Simulation summary

Q: What does WC give for aluminium nitride (#194) (at 1.5 GPa)?
A: The directionally averaged hole effective mass (harmonic mean) is 1.795 m0.